Formula, Case, Theory, Remark, Result
"(100) surface of TiN, initially bare, where 1.4 N per nm² are each replaced by 3 F", "recoil ejection of Ti from the surface, outward normal kick of 9.235 eV, Ti site with 4 Ti-N and 1 Ti-F bonds to the surface, 2.04 Å down from the uppermost atom, 0.71 nm² surface cell at 0 K, one trajectory", r²SCAN molecular dynamics, -, ΔE_pot at 87.82 fs 7.03 eV; ΔE_pot at 107.47 fs 7.22 eV; ΔE_pot at 132.73 fs 7.58 eV; ΔE_pot at 160.8 fs 7.50 eV
initially clean buckled-dimer Si(100)-p(2×2) with 10.2 Cl atoms added per nm², "one impact of a neutral 15 eV Ar atom, along the surface normal, aimed 0.1 Å off the outermost atom (Cl), line of flight 0.10 Å from Cl located 1.0 Å above the top and 1.68 Å from Si at the top, substrate at 0 K, depths positive below the host's highest atom, negative above", r²SCAN molecular dynamics, "one trajectory, not a mean", ΔE_pot at 107.2 fs 10.61 eV; ΔE_pot at 149.2 fs 9.60 eV; ΔE_pot at 233.2 fs 9.06 eV; ΔE_pot at 359.2 fs 9.16 eV; ΔE_pot at 485.2 fs 7.31 eV; ΔE_pot at 569.2 fs 7.17 eV
clean monoclinic HfO2(-111) surface, "one impact of a neutral 25 eV Ar atom, polar angle 30° from the surface normal, flight line 1.97 Å from O 1.0 Å down from the top and 0.48 Å from Hf 1.5 Å down from the top, slab temperature 0 K, depth = distance below the highest host atom, negative if above", r²SCAN molecular dynamics, "one trajectory, not a mean", ΔE_pot at 1.2 fs -0.02 eV; ΔE_pot at 7.1 fs -0.02 eV; ΔE_pot at 13 fs 0.02 eV; ΔE_pot at 18.9 fs 0.23 eV; ΔE_pot at 24.9 fs 0.99 eV; ΔE_pot at 30.9 fs 4.79 eV
clean Al(100) + 3.1 O/nm², "recoil ejection of O from the surface, T = 0 K, cell area A = 1.27 nm², E_recoil = 10.07 eV, outward and ⊥ surface, outermost O bound to 3 substrate Al atoms, single trajectory", r²SCAN molecular dynamics, -, ΔE_pot at 57.08 fs 8.05 eV; ΔE_pot at 71.85 fs 8.28 eV; ΔE_pot at 88.15 fs 8.52 eV